DFT results

formula  space group  functional  result
NbVNi  Imma  DFT (r2SCAN)  absorptive part of the interband relative permittivity at 3 eV 22; absorptive part of the interband relative permittivity at 5 eV 11
Y₃Ir₂Si₂  Cmcm  DFT (r2SCAN)  absorptive part of the interband relative permittivity at 0.5 eV 37; absorptive part of the interband relative permittivity at 0.75 eV 28; absorptive part of the interband relative permittivity at 1 eV 23; absorptive part of the interband relative permittivity at 1.25 eV 23; absorptive part of the interband relative permittivity at 1.5 eV 21; absorptive part of the interband relative permittivity at 2 eV 18
Ni₅IrGa₆  C2/m  DFT (r2SCAN)  absorptive part of the interband relative permittivity at 3 eV 10; absorptive part of the interband relative permittivity at 5 eV 12
HfZrBiAs  P6₃mc  DFT (r2SCAN)  absorptive part of the interband relative permittivity at 3 eV 20; absorptive part of the interband relative permittivity at 5 eV 9.2